According to HSE06, a (101)-oriented surface of I4 Se1 Tl2 (I4/mmm) (film 11.7 angstroms in thickness) has a computed lowest direct bandgap of 2.248 eV.
At the PBEsol level, the (100) surface of NaLiSeO4 (I-4) (7.9 Å film) shows a computed lowest direct bandgap of 3.890 eV.
According to OFR2, B2 N1 P1 (R3m) has a computed lowest direct bandgap of 1.304 eV.
According to MS0, a (100)-oriented surface of Ir1 O4 Ta1 (C2/m) (film 11.9 angstroms in thickness) has a computed lowest direct bandgap of 1.079 eV.
According to HISS, a (001)-oriented surface of Ge1 O6 Ti2 (P4₂/mnm) (film 13.2 angstroms in thickness) has a computed lowest direct bandgap of 3.855 eV.
At the HISS level, a (010) film of TiSiO4 (about 9 Å thick (on the ordered crystal's own axes)) shows a computed lowest direct bandgap of 4.809 eV.
At the HSE06 level, Cs1 F2 Tl1 (C2/m) shows a computed lowest direct bandgap of 4.914 eV.
At the HSE06 level, a (111)-oriented surface of vacancy-ordered double perovskite K₂TiCl₆ (Fm-3m) (film 22.5 angstroms in thickness) shows a computed lowest direct bandgap of 3.581 eV.
According to HISS, the (110) surface of Lu2Zr2O7 (C2/m) (10.9 Å film) has a computed lowest direct bandgap of 5.767 eV.
According to HSEsol, Ge2 S3 Se5 Sn2 (Pm) has a computed lowest direct bandgap of 1.154 eV.
According to HSE06, the (010) surface of Mg2GeSiO6 (P21/c) (5.0 Å film) has a computed lowest direct bandgap of 4.551 eV.
According to HSE12, CdZnTe2 (Pmc21) has a computed lowest direct bandgap of 2.058 eV.